Computed values

rSCAN gives Ca1 Cl4 Pb1 (space group P4/mmm, no. 123) an enthalpy of formation of -2.0 eV per atom.